GGA-PBEsol gives orthorhombic Ba2CdIn2MgPt4 (space group C222) a density of 10.23 g/cm³, a mean distance to the nearest neighbour of 2.835 Å, a lattice constant a of 6.229 Å, a lattice constant b of 11.90 Å, a lattice constant c of 6.223 Å and a mean distance from Mg to its 4 nearest neighbours of 2.707 Å.